DFT results

## Cl-terminated Si0.5Ge0.5(100)-(2×1) with one Cl per dimer atom, etch step (*Si)GeCl3 + H(g) → *Si• + GeHCl3(g) (H• breaking the last Ge-Si back bond, from the Ge side; once the site has reacted with 2 Cl2), at a site with one Ge that starts bonded to Cl at 2.18, Cl at 2.18, Cl at 2.20, Cl at 2.77 and Si at 2.53 Å, whose 2.53 Å bond breaks, 1.22 nm² cell
r2SCAN+rVV10 results
remark: includes the strain of a crowded layer; its k-points omit Γ, so the gap may be too wide; one random arrangement of the alloy
calculated thin-slab energy gap before the reaction step, taking surface states into account: 1.53 eV

## (101) surface of α-cristobalite SiO2 with a single-silanol density of 4.9 nm⁻², etch step (*O)TiF3 + H2O(g) → *OH + TiF3(OH)(g) (H2O breaking the last Ti-O back bond; once the site has reacted with 2 HF; Ti in place of the reacting Si atom; the site also has a dative bond to *OH), in-plane cell area of 1.63 nm²
HSE06-D3(BJ)//r2SCAN+rVV10 results
calculated thin-slab energy gap before the reaction step, taking surface states into account: 5.86 eV
position of the slab's highest filled level prior to reaction, with the vacuum level set to zero: -9.14 eV
lowest unoccupied level of the slab relative to the vacuum level before reaction: -3.28 eV
calculated HOMO–LUMO gap of the thin slab after the step (including surface states, any gaseous product removed): 7.55 eV
highest occupied eigenvalue of the reacted slab, referenced to the vacuum level, with no gas-phase products present: -9.04 eV
position of the slab's lowest empty electronic level after the step and loss of any gaseous product (vacuum level set to zero): -1.49 eV